DFT results

compound & functional & nearest surface Al distance from adsorbate C [Å] & internal C-H bond length of the adsorbate [Å] & C–C bond length in the adsorbate [Å] \\
\hline
CH2CH adsorbed on Al-terminated RuAl(100) & rev-vdW-DF2 & 2.00 & 1.10 & 1.34 \\